Computed values

1. Ge3N4 in I-43d, +1.5% biaxial strain in the (111) plane: PBE mean electron effective mass 0.20 m_e
2. GaAlN2 in No. 156: PBE+D3(BJ) mean electron effective mass 0.24 m_e